DFT results

The (110) surface of MgHgZn2S4 in I-4 was studied in r²SCAN, where its adsorption energy of the undissociated H2 molecule with the r²SCAN meta-GGA equals -0.10 eV.
Within r²SCAN, cubic ordered In0.125Ga0.875As in F-43m is found to have a volume of 23.4 Å3/atom.